Calculated properties

At the PBEsol on HSE06 geometries level, a Si vacancy (charge -2; 3.5 Å into the Si0.5Ge0.5 from the interface; nearest its centre are Si at 1.3 Å, Si at 2.1 Å and Ge at 2.1 Å) in a stack of heteroepitaxial Si$_{0.5}$Ge$_{0.5}$ on Si(001) constrained to the substrate's in-plane lattice constant (remark: atoms' shifts narrowly missed their lab check; one small model of the interface) shows a defect-induced initial-state Si 2p core-level shift for one atom 1.3 Å from the defect center of 0.41 eV, a defect-induced initial-state Si 2p core-level shift for one atom 2.1 Å from the defect center of -0.37 eV, a defect-induced chemical shift of the germanium 2p binding energy (initial state, one atom, lower-valued of 2 environments at 2.1 Å from the defect centre) of -0.76 eV, a defect-induced initial-state Ge 2p binding-energy shift for one atom 2.1 Å from the defect center (higher-valued of 2 site types at that distance) of -0.62 eV, a defect-induced initial-state Ge 2p core-level shift for one atom 3.5 Å from the defect center of -0.55 eV and a defect-induced initial-state Si 2p core-level shift for one atom 3.5 Å from the defect center of -0.41 eV.

According to PBEsol on HSE06 geometries, a C dangling bond (backed by three Si, a C adatom over a second-layer C) with N in place of the C (charge -1; spin moment 1 μB; 0.3 Å into the amorphous SiO2 from the interface at the Si face (0001) of 4H-SiC; nearest its centre are N at 0.0 Å, Si at 1.8 Å and Si at 1.8 Å) in a stack of SiO$_2$ on polar 4H-SiC surfaces (remark: atoms' shifts narrowly missed their lab check; one small model of the interface; its carriers may lie in a trap of the stack's own; atoms move off their sites) has a defect-induced Si 2p core-level binding energy shift (initial-state approximation, mean of 2 atoms at 1.8 Å from the defect centre) of -0.54 eV, a defect-induced initial-state Si 2p core-level shift for one atom 2.0 Å from the defect center of -0.53 eV, a defect-induced initial-state C 1s core-level shift for one atom 2.5 Å from the defect center of 0.20 eV, a defect-induced C 1s core-level binding energy shift (initial-state approximation, mean of 2 atoms at 2.6 Å from the defect centre) of -1.18 eV, a defect-induced initial-state O 1s core-level shift for one atom 2.6 Å from the defect center of -1.00 eV and a defect-induced chemical shift of the oxygen 1s binding energy (initial state, one atom, lower-valued of 2 environments at 3.5 Å from the defect centre) of -0.64 eV.

According to PBEsol on HSE06 geometries, an O vacancy (charge 0; 2.2 Å into the amorphous SiO2 from the interface; nearest its centre are Si at 1.3 Å, Si at 1.4 Å and O at 2.3 Å) in a stack of SiO$_2$/Si$_{0.5}$Ge$_{0.5}$(001) system with the in-plane lattice parameter fixed to that of Si (remark: atoms' shifts narrowly missed their lab check; one small model of the interface; the alloy is an ordered stand-in) has a defect-induced initial-state Si 2p core-level shift for one atom 1.3 Å from the defect center of -0.03 eV, a defect-induced initial-state Si 2p core-level shift for one atom 1.4 Å from the defect center of -0.04 eV, a defect-induced initial-state O 1s core-level shift for one atom 2.3 Å from the defect center of 0.04 eV, a defect-induced O 1s core-level binding energy shift (initial-state approximation, mean of 2 atoms at 2.4 Å from the defect centre) of 0.10 eV, a defect-induced initial-state O 1s core-level shift for one atom 2.5 Å from the defect center of 0.03 eV and a defect-induced O 1s core-level binding energy shift (initial-state approximation, mean of 2 atoms at 2.6 Å from the defect centre) of -0.01 eV.